binary-encounter-Bethe (BEB) theory on Hartree-Fock orbitals with an ωB97M-V threshold run on gaseous NbO(NH2), name: amidooxoniobium (remark: not checked against measurements; Hartree-Fock's electronic state may differ from DFT's) finished: total ionization cross section at an incident electron energy of 50 eV = 8.31 Å², total ionization cross section at an incident electron energy of 70 eV = 8.79 Å², total ionization cross section at an incident electron energy of 100 eV = 8.63 Å², total ionization cross section at an incident electron energy of 200 eV = 7.01 Å², total ionization cross section at an incident electron energy of 500 eV = 4.21 Å², total ionization cross section at an incident electron energy of 1000 eV = 2.58 Å²
PBEsol run on 2×1-reconstructed (100) face of germanium with one hydrogen atom chemisorbed on every dimer atom, band of the symmetric C-H stretch of CH3 bonded to Si (3 modes per cell) at the reacting site after the step Ge-H* + SiMe3(NMe2) → Ge-SiMe3* + HNMe2, 1.3 nm² surface cell (remark: the product may have lower forms) finished: intensity-weighted band centre (harmonic) = 2939 cm-1